{"formula": "CHC(O)O + O → CC(O)O + OH reaction with all species adsorbed on Rh(100)", "xc": "harmonic transition-state theory on r2SCAN+rVV10//rev-vdW-DF2", "remark": "the same calculation in rev-vdW-DF2 missed its lab check on barriers", "base-10 logarithm of the per-site forward rate constant in s⁻¹ at 200 °C and unit coverages": 3.8, "base-10 logarithm of the per-site forward rate constant in s⁻¹ at 300 °C and unit coverages": 5.4, "base-10 logarithm of the per-site forward rate constant in s⁻¹ at 400 °C and unit coverages": 6.4, "log10 of the reverse rate coefficient in s⁻¹ per surface site at 300 °C, for unit coverages of the reacting species": 5.6}
{"formula": "CH3C(CH2)CH3* dissociating to CH3C(CH2)CH2* + H* on Al/Cu-terminated η2-CuAl(001) (b < c < a)", "xc": "harmonic transition-state theory on RPBE//rev-vdW-DF2", "log10 of the forward rate constant in s⁻¹ at 200 °C": 3.2, "log10 of the forward rate constant in s⁻¹ at 300 °C": 5.1, "log10 of the forward rate constant in s⁻¹ at 400 °C": 6.4, "log10 of the reverse rate coefficient in s⁻¹ per surface site at 300 °C, for unit coverages of the reacting species": 3.6, "log10 of the reactive sticking probability at 300 °C": -10.9}
{"formula": "reaction Si2H6* → 2 SiH3* on Co/Si-terminated CoSi(100) precovered with 2.6 acac per nm²", "case": "1.56 nm² cell, acac: acetylacetonate", "xc": "harmonic transition-state theory on r2SCAN+rVV10//rev-vdW-DF2", "remark": "the same calculation in rev-vdW-DF2 missed its lab check on clean surfaces' barriers; the surface itself rearranges; the layer rearranges into a higher form than its reference, and a lower one may exist; it may split as it lands; the barrier may be too high, as the path starts above the reactants' lowest state; the slab's lower magnetic state isn't used", "log10 of the forward rate constant in s⁻¹ at 200 °C": -0.6, "log10 of the forward rate constant in s⁻¹ at 300 °C": 1.8, "log10 of the forward rate constant in s⁻¹ at 400 °C": 3.5}
{"formula": "H-transfer step from adsorbed CH3C(CH)(CH3)NH2 to the W(110) surface, CH3C(CH)(CH3)NH2* → CH3C(C)(CH3)NH2* + H*", "xc": "harmonic transition-state theory on RPBE//rev-vdW-DF2", "log10 of the forward rate constant in s⁻¹ at 200 °C": 11.2, "log10 of the forward rate constant in s⁻¹ at 300 °C": 11.6, "log10 of the forward rate constant in s⁻¹ at 400 °C": 11.9, "log10 of the reverse rate coefficient in s⁻¹ per surface site at 300 °C, for unit coverages of the reacting species": 4.2}
{"formula": "the reaction AlH(CH3)2* → AlH(CH3)* + CH3* on Al-terminated θ-CuAl2(001) precovered with 9.6 Cl per nm²", "case": "1.46 nm² cell", "xc": "harmonic transition-state theory on optB88-vdW//rev-vdW-DF2", "remark": "the same calculation in rev-vdW-DF2 missed its lab check on clean surfaces' barriers; the surface itself rearranges; the layer rearranges into a higher form than its reference, and a lower one may exist; the layer has a lower arrangement that the search missed; the barrier may be too high, as the path starts above the reactants' lowest state; may include a further rebuilding of the surface", "log10 of the forward rate constant in s⁻¹ at 200 °C": -3.5, "log10 of the forward rate constant in s⁻¹ at 300 °C": -1.0, "log10 of the forward rate constant in s⁻¹ at 400 °C": 0.8}
{"formula": "Mo(C6H6)(CO)* → Mo(CO)* + C6H6* on Mo(110)", "xc": "harmonic transition-state theory on r2SCAN+rVV10//rev-vdW-DF2", "remark": "the same calculation in rev-vdW-DF2 missed its lab check on barriers; an adsorbate's ring lies on the surface, and has nearly left its metal; close to its periodic image, so may depend on the cell's size", "log10 of the forward rate constant in s⁻¹ at 200 °C": 4.0, "log10 of the forward rate constant in s⁻¹ at 300 °C": 5.6, "log10 of the forward rate constant in s⁻¹ at 400 °C": 6.8}
{"formula": "dissociation of adsorbed CH3CH(CH3)NCHCNCH(CH3)CH3 into adsorbed CH3CH(CH3)NCHCNC(CH3)CH3 and H on the Co/Si-terminated CoSi2(110) surface", "xc": "harmonic transition-state theory on optB88-vdW//rev-vdW-DF2", "remark": "the same calculation in rev-vdW-DF2 missed its lab check on barriers", "log10 of the forward rate constant in s⁻¹ at 200 °C": 2.2, "log10 of the forward rate constant in s⁻¹ at 300 °C": 4.0, "log10 of the forward rate constant in s⁻¹ at 400 °C": 5.3, "log10 of the reverse rate coefficient in s⁻¹ per surface site at 300 °C, for unit coverages of the reacting species": 7.1}
{"formula": "reaction TiCpCl3* → TiCpCl2* + Cl* on Al-terminated γ-TiAl(110) precovered with 3.7 CH3CH(CH2)CH3 per nm²", "case": "lateral cell area: 1.37 nm²", "xc": "harmonic transition-state theory on optB88-vdW//rev-vdW-DF2", "remark": "the same calculation in rev-vdW-DF2 missed its lab check on clean surfaces' barriers; the surface itself rearranges; the barrier may be too high, as the path starts above the reactants' lowest state; the layer rearranges into a higher form than its reference, and a lower one may exist; may include a further rebuilding of the surface; may be too fast, as any rise to the separated fragments isn't counted", "log10 of the forward rate constant in s⁻¹ at 200 °C": 5.1, "log10 of the forward rate constant in s⁻¹ at 300 °C": 6.4, "log10 of the forward rate constant in s⁻¹ at 400 °C": 7.4}
{"formula": "dissociation of adsorbed SiF2I2 into adsorbed SiF2I and I on Ni/Si-terminated NiSi(010) (b < a < c setting)", "xc": "harmonic transition-state theory on rev-vdW-DF2", "remark": "this method missed its lab check on barriers", "log10 of the forward rate constant in s⁻¹ at 200 °C": 11.3, "log10 of the forward rate constant in s⁻¹ at 300 °C": 11.5, "log10 of the forward rate constant in s⁻¹ at 400 °C": 11.6, "log10 of the reverse rate coefficient in s⁻¹ per surface site at 300 °C, for unit coverages of the reacting species": -1.2, "log10 of the reactive sticking probability at 300 °C": -0.4}
{"formula": "dissociation of adsorbed Hf(NH)Cl2 into adsorbed HfNCl2 and H on the Hf/N-terminated HfN(100) surface", "xc": "harmonic transition-state theory on rev-vdW-DF2", "remark": "this method missed its lab check on barriers; the barrier may be too low, as DFT didn't follow the whole path", "log10 of the forward rate constant in s⁻¹ at 200 °C": 3.5, "log10 of the forward rate constant in s⁻¹ at 300 °C": 5.1, "log10 of the forward rate constant in s⁻¹ at 400 °C": 6.2, "log10 of the reverse rate coefficient in s⁻¹ per surface site at 300 °C, for unit coverages of the reacting species": 4.4}
{"formula": "reaction SiH(CH3)3* → SiH(CH3)2* + CH3* on Ir(111) precovered with 2.5 Me-amd per nm²", "case": "1.61 nm² cell, Me-amd: N,N'-dimethylacetamidinate", "xc": "harmonic transition-state theory on rev-vdW-DF2", "remark": "this method missed its lab check on clean surfaces' barriers; may be too fast, as any rise to the separated fragments isn't counted", "log10 of the forward rate constant in s⁻¹ at 200 °C": -8.7, "log10 of the forward rate constant in s⁻¹ at 300 °C": -5.3, "log10 of the forward rate constant in s⁻¹ at 400 °C": -2.9, "log10(reaction probability per collision from the gas) at 300 °C, site blocking by the layer ignored": -17.0}
{"formula": "the reaction Al(N(CH3)2)2(CH3)* → Al(N(CH3)2)(CH3)* + N(CH3)2* on Al-terminated Al3Ti(110) precovered with 8.6 C per nm²", "case": "1.4 nm² cell", "xc": "harmonic transition-state theory on RPBE//rev-vdW-DF2", "remark": "the surface itself rearranges; the layer rearranges into a lower form than its reference; the layer has a lower arrangement that the search missed; counts from the reactant's rearranged layer; may include a further rebuilding of the surface", "log10 of the forward rate constant in s⁻¹ at 200 °C": 9.9, "log10 of the forward rate constant in s⁻¹ at 300 °C": 10.5, "log10 of the forward rate constant in s⁻¹ at 400 °C": 11.0, "log10 of the reverse rate coefficient in s⁻¹ per surface site at 300 °C, for unit coverages of the reacting species": 5.0}
{"formula": "the reaction CH3CH2CH3* → CH3CH2CH2* + H* on Al-terminated Ni2Al3(10-11)", "xc": "harmonic transition-state theory on rev-vdW-DF2", "remark": "this method missed its lab check on barriers", "log10 of the forward rate constant in s⁻¹ at 200 °C": 1.6, "log10 of the forward rate constant in s⁻¹ at 300 °C": 3.4, "log10 of the forward rate constant in s⁻¹ at 400 °C": 4.6, "log10 of the reverse rate coefficient in s⁻¹ per surface site at 300 °C, for unit coverages of the reacting species": -0.3, "log10 of the reactive sticking probability at 300 °C": -8.9}
{"formula": "HfSi(210) surface reaction SiIOCH3* → SiOCH3* + I* (Si-terminated slab, cell edges b < c < a)", "xc": "harmonic transition-state theory on RPBE//rev-vdW-DF2", "log10 of the forward rate constant in s⁻¹ at 200 °C": 11.9, "log10 of the forward rate constant in s⁻¹ at 300 °C": 12.0, "log10 of the forward rate constant in s⁻¹ at 400 °C": 12.1, "log10 of the reverse rate coefficient in s⁻¹ per surface site at 300 °C, for unit coverages of the reacting species": 10.8}
{"formula": "reaction TaH3(NH3)Cp2* → TaH3Cp2* + NH3* on N-terminated ε-TaN(10-11)", "xc": "harmonic transition-state theory on rev-vdW-DF2", "remark": "this method missed its lab check on barriers; an adsorbate's ring lies on the surface, and has nearly left its metal", "log10 of the forward rate constant in s⁻¹ at 200 °C": 6.6, "log10 of the forward rate constant in s⁻¹ at 300 °C": 7.8, "log10 of the forward rate constant in s⁻¹ at 400 °C": 8.6, "log10 of the reverse rate coefficient in s⁻¹ per surface site at 300 °C, for unit coverages of the reacting species": -7.4}
{"formula": "SiBr2CH3* → SiBrCH3* + Br* on Si-terminated ZrSi2(021) (c < a < b)", "xc": "harmonic transition-state theory on r2SCAN+rVV10//rev-vdW-DF2", "remark": "the same calculation in rev-vdW-DF2 missed its lab check on barriers; the saddle has no imaginary mode on a rigid slab; further bonds break past the saddle", "log10 of the forward rate constant in s⁻¹ at 200 °C": 8.2, "log10 of the forward rate constant in s⁻¹ at 300 °C": 9.0, "log10 of the forward rate constant in s⁻¹ at 400 °C": 9.6, "log10 of the reverse rate coefficient in s⁻¹ per surface site at 300 °C, for unit coverages of the reacting species": 2.2}